Within r2SCAN meta-GGA, Mg3AlN3 [No. 160] (remark: without LO-TO splitting) is found to have a top zone-centre optical mode of 733 1/cm.
Within r2SCAN meta-GGA, Ba2AlTaO6 (barium aluminum tantalate) [No. 225] (remark: without LO-TO splitting) is found to have a top zone-centre optical mode of 782 1/cm.
Within r2SCAN+rVV10, BaZrS3 [I4/mcm] (remark: without LO-TO splitting) is found to have a top zone-centre optical mode of 436 1/cm.
CsInF4 [No. 127] was studied in r2SCAN meta-GGA (remark: without LO-TO splitting), where its top zone-centre optical mode equals 567 1/cm.
Ba(SCN)2 (barium thiocyanate) [No. 15] was studied in r2SCAN meta-GGA (remark: without LO-TO splitting), where its top zone-centre optical mode equals 2098 1/cm.
Rb2W4O13 [No. 1] was studied in r2SCAN meta-GGA (remark: without LO-TO splitting), where its top zone-centre optical mode equals 994 1/cm.
Sm4O4Se3 [No. 38] was studied in r2SCAN meta-GGA (remark: without LO-TO splitting), where its top zone-centre optical mode equals 514 1/cm.
Within r2SCAN+rVV10, ZnAl2SiP4 [P-42m] (remark: without LO-TO splitting) is found to have a top zone-centre optical mode of 472 1/cm.